| Crystal | Space group | Theory | Remark | Formation energy referenced to the P42/mnm phases of SiC and GeC [meV/atom] |
|---|---|---|---|---|
| Si$_3$GeC$_4$ | Amm2, No. 38 | HSE12 | doubtful: it includes the strain energy of another functional's geometry | 10.71 |